CSi5N8 [I-4] | PET-MAD-S 1.6 (machine-learned potential) | second-order elastic constant C44: 234.9 GPa | isotropic Poisson ratio (VRH): 0.241 | estimated Vickers hardness (empirical correlation): 26.47 GPa | longitudinal wave velocity of the polycrystalline aggregate: 12.05 km s⁻¹ | transverse wave speed c_T in a polycrystalline solid: 7.042 km s⁻¹ | Debye temperature (elastic): 1123 K
Th [Fm-3m], started as fcc | PBEsol | second-order elastic constant C44: 63.35 GPa | isotropic Poisson ratio (VRH): 0.215 | longitudinal wave velocity of the polycrystalline aggregate: 3.014 km s⁻¹ | transverse wave speed c_T in a polycrystalline solid: 1.817 km s⁻¹ | Debye temperature (elastic): 191.4 K [experimental value: C44 47.8 GPa (single crystal, 298 K, adiabatic), Poisson's ratio 0.26 (fcc, polycrystal, derived from measured elastic moduli), longitudinal speed of sound 2.828 km/s (298 K, quasi-isotropic), transverse speed of sound 1.6 km/s, Debye temperature 168 K (calorimetric, low temperature)]
CdBi2O6 [P42/mnm] | MACE-MPA-0 (machine-learned potential) | second-order elastic constant C44: 38.36 GPa | isotropic Poisson ratio (VRH): 0.316 | longitudinal wave velocity of the polycrystalline aggregate: 4.590 km s⁻¹ | transverse wave speed c_T in a polycrystalline solid: 2.380 km s⁻¹ | Debye temperature (elastic): 323.9 K
Sr3NiFe2O6 [P4/mmm] | SevenNet-l3i5 (machine-learned potential) | second-order elastic constant C44: 33.02 GPa
Cs2LiAsBr6 [P4/mmm] | SevenNet-0 (machine-learned potential) | second-order elastic constant C44: 5.87 GPa | isotropic Poisson ratio (VRH): 0.305 | longitudinal wave velocity of the polycrystalline aggregate: 2.585 km s⁻¹ | transverse wave speed c_T in a polycrystalline solid: 1.368 km s⁻¹ | Debye temperature (elastic): 139.7 K
TiBiFe2O6 [R3] | CHGNet 0.3.0 (machine-learned potential) | second-order elastic constant C44: 29.47 GPa | isotropic Poisson ratio (VRH): 0.360 | longitudinal wave velocity of the polycrystalline aggregate: 4.963 km s⁻¹ | transverse wave speed c_T in a polycrystalline solid: 2.324 km s⁻¹ | Debye temperature (elastic): 338.9 K
ErTaO4 [I-4m2] | MACE-MPA-0 (machine-learned potential) | second-order elastic constant C44: 34.20 GPa
LuYO3 [P3m1] | PBEsol | second-order elastic constant C44: 91.65 GPa | isotropic Poisson ratio (VRH): 0.358 | longitudinal wave velocity of the polycrystalline aggregate: 5.271 km s⁻¹ | transverse wave speed c_T in a polycrystalline solid: 2.482 km s⁻¹ | Debye temperature (elastic): 356.3 K